harmonic transition-state theory on optB88-vdW//rev-vdW-DF2 predicts that the reaction RhCl3* + AlI2* → AlClI2* + RhCl2* on Al/Rh-terminated RhAl(110) (remark: the same calculation in rev-vdW-DF2 missed its lab check on barriers; a pose with a barely broken bond is lower; close to its periodic image, so may depend on the cell's size) has a log10 of the forward rate constant in s⁻¹ (200 °C, per site at unit coverages) of 9.8, a log10 of the forward rate constant in s⁻¹ (300 °C, per site at unit coverages) of 10.2, a log10 of the forward rate constant in s⁻¹ (400 °C, per site at unit coverages) of 10.6 and a log10 of the backward rate constant in s⁻¹ (300 °C, per site at unit coverages) of 1.7.
CCSD(T)//ωB97X-D3(BJ) gives the gas-phase dissociative ionization e⁻ + SbH2(NH2) → SbH(NH2) + H⁺ + 2 e⁻ (remark: not checked against measurements) a thermochemical threshold energy at 0 K of 16.30 eV.
RPBE on rescaled r²SCAN geometries predicts that B trapped at a vacancy of N in TaN (P-6m2) (B next to 6 Ta) (remark: not checked against measurements) has a binding energy of interstitial B to the vacancy (positive if they attract, without zero-point energy) of 7.04 eV and a binding energy of interstitial B to the vacancy (positive if they attract, with zero-point energy from r2SCAN) of 7.03 eV.
scalar-relativistic Hartree-Fock gives an isolated neutral Sc–Os atom pair (lowest electronic state found, relative to the separate atoms) (remark: not checked against measurements) an interaction energy (0.3 Å apart) of 9014.4 eV, an interaction energy (0.35 Å apart) of 6033.4 eV, an interaction energy (0.4 Å apart) of 4138.1 eV, an interaction energy (0.45 Å apart) of 2901.8 eV, an interaction energy (0.5 Å apart) of 2086.6 eV and an interaction energy (0.6 Å apart) of 1151.8 eV.
transition-state theory on rev-vdW-DF2//r²SCAN+rVV10 gives the reaction O-H* + Ru(tmm)(CO)3 → O-Ru(CO)3(tmm·H)* (Ru(tmm)(CO)3 = tricarbonyl(trimethylenemethane)ruthenium) at a full inhibitor layer of (dimethylamino)dimethyl(octyl)silane (bound by SiMe2(nOct)(NMe2) + H* → SiC10H23* + C2H7N; 0.7 per nm²) on methylated amorphous SiO2 with 2.8 × 10¹⁴ Si-CH3/cm² and 1.4 × 10¹⁴ OH/cm² (SiOCH model) (1.45 nm² cell, gas at 10 Pa) (remark: not checked against measurements; one patch of a glass that a learned potential made; the product can fall back, so it assumes a further step that takes 1 s; the slab may have a lower form; with estimated vibrations) a log10 of the net rate per site in s⁻¹, ignoring competing reactions (150 °C) of -31.9, a log10 of the net rate per site in s⁻¹, ignoring competing reactions (250 °C) of -28.5 and a log10 of the net rate per site in s⁻¹, ignoring competing reactions (350 °C) of -26.2.
B2GP-PLYP-D3(BJ)//ωB97X-D3(BJ) predicts that the gas-phase dissociative electron attachment e⁻ + Si(OMe)3(OiPr) → Si(OMe)3⁻ + OiPr (remark: not checked against measurements) has a thermochemical threshold energy at 0 K of 4.12 eV.
PBE0-D3(BJ)//ωB97X-D3(BJ) gives e + TaCl5(pyridine) → TaCl4(pyridine) + Cl⁻ (dissociative attachment, gas phase) (py: pyridine) (remark: not checked against measurements) a thermochemical threshold energy at 0 K of 0.21 eV.
PBEsol on r²SCAN+rVV10 geometries gives the TiN/Al0.67Sc0.33N/TiN stack in short circuit ((0001)-oriented wurtzite film, Ti-terminated (111) electrodes) (8 cation planes thick, ordered alloy with zigzag chains of the rarer cation, rock-salt TiN strained to fit the film, abrupt single-domain model) (remark: the same calculation in r2SCAN+rVV10 missed its lab check; the electrode is strained by up to 5.6%; includes any change in the interface's bonding) a change in the electron barrier on polarization switching (pointing away from the electrode minus toward it) of -0.95 eV.
PBE0-D3(BJ)//ωB97X-D3(BJ) predicts that the dissociation of gaseous CF2ICF2I into two CF2I fragments (parent molecule: tetrafluoro-1,2-diiodoethane) (remark: not checked against measurements) has a bond dissociation energy at 0 K of 3.40 eV.
r²SCAN+rVV10 predicts that the reaction Ga(C2H5)2* → GaC2H5* + H* + C2H4(g) (β-hydride elimination; the group's β H atom goes to a surface Si atom that is three or more bonds from its site) at the two atoms of one dimer (Si-Ga(C2H5)2 and Si-H) on (001)-(2×1) surface of Si, clean away from the reaction site (2.36 nm² cell) (remark: not checked against measurements; the surface rearranged as it relaxed) has a desorption energy of the gaseous product of 0.45 eV.
PW6B95-D3(BJ)//ωB97X-D3(BJ) predicts that the gas-phase abstraction Ir(acac)(cod) + OH → Ir(cyclo[CH2CH2CHCHCH2CHCHCH])(acac) + H2O (acac: acetylacetonate, cod: 1,5-cyclooctadiene) (remark: the same calculation in ωB97M-V missed its lab check on transition metals' reaction enthalpies) has a reaction enthalpy at 298 K of -113.4 kJ/mol.
harmonic transition-state theory on r²SCAN+rVV10//rev-vdW-DF2 predicts that the reaction CH3CH* → CH3* + CH* on N/Ti-terminated TiN(100) (remark: the same calculation in rev-vdW-DF2 missed its lab check on barriers) has a log10 of the forward rate constant in s⁻¹ (200 °C) of -0.7, a log10 of the forward rate constant in s⁻¹ (300 °C) of 1.8, a log10 of the forward rate constant in s⁻¹ (400 °C) of 3.5 and a log10 of the backward rate constant in s⁻¹ (300 °C, per site at unit coverages) of 3.6.
HSE06 predicts that N on As's site in cubic BAs (F-43m) has a distance from the N atom to its nearest neighbour, B (charge 0) of 1.72 Å, a displacement of the N atom from the lattice site (charge 0) of 0.02 Å, a distance from the N atom to its nearest neighbour, B (charge -1) of 1.54 Å and a displacement of the N atom from the lattice site (charge -1) of 0.50 Å.
HSE06 on r²SCAN geometries predicts that an In atom (neighbours O at 2.07, 2.12, 2.15, 2.23 and 2.28 Å; nearest metal In at 3.28 Å; 3.01 Å from the defect) at an O vacancy (charge +2; the missing O was bonded to 3 In and 1 Zn; nearest metals Zn at 1.9 Å, In at 1.9 Å, In at 2.6 Å, In at 2.9 Å and In at 3.0 Å) in amorphous In-Ga-Zn oxide (In:Ga:Zn = 3:1:2) (remark: such values missed their lab check, which had only other elements; a learned potential made the glass) has a quadrupole coupling C_Q of ¹¹⁵In of 295 MHz and a field-gradient asymmetry η of 0.36.
transition-state theory on rev-vdW-DF2//r²SCAN+rVV10 gives the reaction [C4H10N]H* + Ru(EtCp)2 → [C4H10N]Ru(EtCp)* + EtCpH (Ru(EtCp)2 = bis(ethylcyclopentadienyl)ruthenium) at a full inhibitor layer of butylamine (bound by BuNH2 → C4H11N*; 1.7 per nm²), less one molecule per cell, on amorphous Si3N4 with 4.3 NH2 and 4.3 NH per nm² (1.16 nm² cell, gas at 10 Pa) (remark: not checked against measurements; from a constrained structure, not a true saddle; its edge-sharing tetrahedra may be unusually reactive; one patch of a glass that a learned potential made; the slab has a lower form; with estimated vibrations) a log10 of the rate constant of the reaction from the adsorbed state in s⁻¹ (250 °C) of -32.0.
PBE0-D3(BJ) on r²SCAN+rVV10 geometries gives the reaction Si-OH + HF → Si-F + H2O of one molecule with one Si-OH bond in amorphous SiO2 (OH/Si = 1/6, modeled as Si36O75H6) (at one 1.6 Å bond picked for a low product, with the attacked Si bonded to 4 O, and the leaving O to 1 H and 1 Si at an angle of 118° to the bond) (remark: the glass is a bond-switching model) a calculated gap of the cell at Γ (before the molecule comes) of 8.08 eV, a calculated gap of the cell at Γ (with the molecule beside it, before it reacts) of 8.00 eV and a calculated gap of the cell at Γ (in the product) of 8.12 eV.